Task: estimate the rev-vdW-DF2 result for iron substituting for germanium (Fe(Ge)) in ZrGeO₄ (zirconium germanate) (I4₁/a) (1 in 8).
Answer: net spin moment of the cell 4.001 μB and largest spin moment on one atom 3.038 μB

Q: What does DFT-HSE06 give for manganese substituting for silicon (Mn(Si)) in SrSi2-type barium disilicide (1 in 16) (remark: doubtful)?
A: The net spin moment of the cell is 5 μB.